DFT results

## α-cristobalite SiO2(101) with 4.9 single silanols per nm², band of the rock of CH2 bonded to C and Zn (mixed with the rock of CH3 bonded to C; one mode per cell) at the reacting site after the step Hf-O-H* + ZnEt2 → Hf-O-ZnEt* + C2H6 (earlier: HfCl4 binds at O-H and loses Cl as HCl, then H2O replaces the grafted group's Cl with OH, releasing HCl (three times)), 1.6 nm² cell
r2SCAN+rVV10 results
remark: the product may have lower forms
share of the assigned vibration in the band: 68 %